DFT results

crystal, symmetry, case, method, remark, result
tetragonal Sn4Se5, No. 87, -, r2SCAN, -, V/N 27.6 Å³/atom
tetragonal SrPtAl2Si (100), No. 107, 8.4-Å-thick slab, HSE06, doubtful: it includes the strain energy of another functional's geometry, specific surface energy 1.15 J m⁻²
YPtAs, P63/mmc, "neutral As-on-Pt antisite, 36-atom cell", HSE06, -, average DOS within approximately ±0.4 eV of the Fermi level 0.231 states/eV per atom
orthorhombic In4GeS3 (100), No. 59, 11.1-Å-thick slab, r2SCAN+SOC, -, electron work function 3.79 eV
Mg2Cd5S5Se2, Cm, "Cl substituting for S (site 5 of 5), 10% Cl", r2SCAN, -, "lattice parameter a 13.89 Å; b-axis lattice constant 4.201 Å; unit cell dimension c 12.55 Å; doped-site bond distance d_avg, averaged over the 4 nearest neighbours 2.748 Å; per-atom volume change ΔV/V0 2.142 %"
trigonal TiMoSi3C5, No. 156, "Nb_Mo defect, sublattice concentration 1/4", HSE06, "doubtful: the average over energy may be far from the value at the Fermi level itself, and can even change the other way", average DOS within approximately ±0.4 eV of the Fermi level 0.181 states/eV per atom
monoclinic NiV2O6, No. 15, -, LDA, -, maximum site-projected spin moment 1.515 Bohr magnetons
γ′-Ni3Al, Pm-3m, "Sb substituting for Al, 1 in 8", MS-PBEl, doubtful, net spin magnetisation per cell 6.473 Bohr magnetons